First-principles data

Within DFT (r2SCAN), CaPd<sub>2</sub>Sn (space group R-3m, no. 166) (+3% axial strain in the [1-100] direction) is found to have a density of electronic states g(E) within roughly 0.2 eV on either side of the Fermi level of 0.475 states/eV per atom, a Fermi-surface average of v<sub>F</sub> of 7.400 10⁵ m/s, an energy relative to the unstrained structure of 5.987 meV atom⁻¹ and a σ (uniaxial, tension positive) of 2.960 GPa.
NbOsBi (space group F-43m, no. 216) was studied in hybrid DFT (HSE06), where its B<sub>0</sub> equals 189 GPa.